Q: What does r²SCAN+rVV10 give for the reaction O-H* + RuCpEt(CO)2 → O-Ru(C5H5)(CO)2* + C2H6 (RuCpEt(CO)2 = dicarbonyl(cyclopentadienyl)(ethyl)ruthenium) at a full inhibitor layer of bis(dimethylamino)dimethylsilane (bound by SiMe2(NMe2)2 + H* → SiC4H12N* + C2H7N; 0.7 per nm²) on SiOCH model surface of methylated a-SiO$_2$ (2.8 Si-CH$_3$/nm², 1.4 OH/nm²) (1.45 nm² surface unit cell) (remark: not checked against measurements; one patch of a glass that a learned potential made; the separated products may be too high; the slab may have a lower form)?
A: The energy of the separated products relative to the separated reactants is 0.11 eV.